DFT results

Compound	Space group	Method	Result
DyHo2YN4	P2/m	r²SCAN	density-of-states mass of conduction electrons 0.58 m0; effective density of states at the conduction band edge at 300 K 1.1e+19 per cm³; E_CB2 − E_CB1 0.00 eV; effective mass of a hole (m*_h) 0.50 m0; hole DOS mass m_dh 1.2 m0; effective DOS N_v (T = 300 K) 3.2e+19 per cm³
Zr4PdGe	P4/mcc	r²SCAN	atomic volume 20.2 Å3/atom
K3HCl2	P-3m1, no. 164	HSE06	calculated band gap 4.81 eV
Rb2AlTe3O12	R-3m, no. 166	r²SCAN	magnetic polarization J 0.046 T; spin polarization ratio at the Fermi level -100 %
RbSrUCl6	P-31c, no. 163	r2SCAN+U shifted to the HSE06 gap	static index of refraction (electronic only) 1.62; ion-clamped dielectric constant 2.62; 589 nm refractive index 1.65; birefringence in the long-wavelength limit 0.024; Δn at 589 nm 0.028; V-number 24
C2H3N3O4SZn	P-1, no. 2	HSE06	calculated band gap 6.48 eV
Cu10Ge3	P63/m	r²SCAN	CIELAB lightness L* 84; a* (CIELAB colour) 3; CIE 1976 b* coordinate 8; CIELAB chroma 8
C10H12F4I2N2O2	P2_1/c, no. 14	r2SCAN+rVV10	nearest-neighbour bond length d(C–H) 1.08 Å; nearest-neighbour bond length d(O–N) 1.29 Å; nearest-neighbour bond length d(C–F) 1.35 Å; nearest-neighbour bond length d(C–N) 1.37 Å; nearest-neighbour bond length d(C–I) 2.19 Å
RhIr2Cu	C2/m, no. 12	r²SCAN	intensity reflection coefficient at 450 nm 71 %; intensity reflection coefficient at 550 nm 75 %; intensity reflection coefficient at 633 nm 77 %; intensity reflection coefficient at 650 nm 77 %
CuSe6Cl2	P-1, no. 2	r2SCAN+rVV10 shifted to the HSE06 gap	calculated absorption onset relative to the band gap 0.07 eV; direct optical absorption onset E_onset at 10 μm⁻¹ 1.54 eV; direct-transition absorption coefficient α(589 nm) 5.1 per μm; theoretical maximum power conversion efficiency of a 0.5 μm thick solar cell from direct absorption 30.9 %
NbCr	Pm-3m, no. 221	r²SCAN	magnetic polarization J 0.30 T; spin polarization ratio at the Fermi level -70 %
Rb2UBrCl6	P1, no. 1	HSE06	calculated min. direct gap 1.70 eV
Pr(HPO3)(H2PO2)·2H2O	P2_12_12_1, no. 19	r2SCAN+rVV10	bulk elastic modulus 22 GPa
KHoMo2O8	Pbcn, no. 60	r²SCAN	K 3p orbital occupancy per atom 6.0; potassium 3p band centre (filled states only, valence band top at zero) -10.84 eV; Ho 5d orbital occupancy per atom 1.1; holmium 5d band centre (filled states only, valence band top at zero) -2.98 eV; Mo 4d orbital occupancy per atom 3.4; molybdenum 4d band centre (filled states only, valence band top at zero) -3.79 eV
MgRhF6	P312, no. 149	r²SCAN	B/G 1.88; P-wave velocity V_P 5.29 km s⁻¹; shear sound velocity 2.95 km s⁻¹; Debye velocity 3.29 km s⁻¹; T_D 432 K; minimum lattice contribution to the thermal conductivity 1.2 W m-1 K-1
In3ZrCl7	Cm	r2SCAN+rVV10	mean Bader charge on indium atoms 0.82 e; mean Bader charge on zirconium atoms 2.43 e; mean Bader charge on chlorine atoms -0.70 e